{"compound": "Nb₂Co₂GeGa", "space_group": "Pmc2₁", "method": "MACE-MPA-0 (machine-learned potential)", "lowest optical-branch frequency at the BZ center (negative for an imaginary mode) [1/cm]": 67.37}
{"compound": "CuGe₄Se₃Te₂", "space_group": "I4mm", "system": "at 1 GPa", "method": "DFT (r2SCAN)", "volume [Å³/atom]": 22.8}
{"compound": "titanium tantalum nickel silicide TiTaNiSi₅", "space_group": "P4/mmm", "method": "HSE12", "volume [Å³/atom]": 13.5}
{"compound": "Sr2YO3", "space_group": "P-3m1", "system": "P3m1 order with 17% unlike pairs", "method": "SCAN+rVV10", "remark": "doubtful: it includes the strain energy of another functional's geometry", "heat of formation [eV per atom]": -3.09}
{"compound": "Ti3FeO6", "space_group": "Cmc21", "method": "DFT (PBEsol)", "total magnetic moment per atom [μB/atom]": 0.20}
{"compound": "AsNS₂F₆", "space_group": "C2/m", "system": "at 2 GPa", "method": "r2SCAN+D3(BJ)", "theoretical band-gap energy [eV]": 2.50}
{"compound": "UPdBi₂ intermetallic", "space_group": "P4/nmm", "method": "PET-OMat-S (machine-learned potential)", "heat of formation [eV per atom]": -0.19}
{"compound": "Y₂AuMg intermetallic", "space_group": "Fm3̄m", "system": "-1% (111) biaxial strain", "method": "DFT-LDA", "electronic density of states near the Fermi level (within about 0.2 eV) [states/eV per atom]": 0.886, "average electron speed at the Fermi level [10⁵ m/s]": 3.223}